At the r²SCAN+rVV10 level, skippenite (Bi2TeSe2) [R-3m] shows an incompressibility of 33 GPa.